crystal	symmetry	theory	Fröhlich coupling α of the more strongly coupled carrier
tetragonal YScRh2Te2	I-42d, No. 122	PBEsol's bands and phonons, by Fröhlich's formula	0.20